CsCN (Pmmn) was studied in DFT (r2SCAN), where its net magnetization equals 0.00 μ_B/atom.